Simulation summary

Q: What does r²SCAN give for Mg2Ir2AgZn5 (space group P4/mbm)?
A: The average volume per atom is 16.1 Å3/atom.